Simulation summary

Formula & Space group & Method & Remark & Result \\
\hline
Pb$_2$SnBr$_6$ & R$\bar{3}$m & r2SCAN+rVV10 & - & volume 34.7 Å³/atom \\
Ti$_4$AuGaC$_2$ & P$\bar{6}$m2 & SevenNet-0 (machine-learned potential) & - & volume 14.0 Å³/atom \\
La$_2$Rh & Fm$\bar{3}$m & GGA-PBEsol & without LO-TO splitting & highest zone-center phonon 105 cm-1 \\
Ni$_3$InSn$_2$ & P6/mmm & WC & doubtful & density of states within about 0.2 eV of the Fermi level 0.363 states/eV per atom \\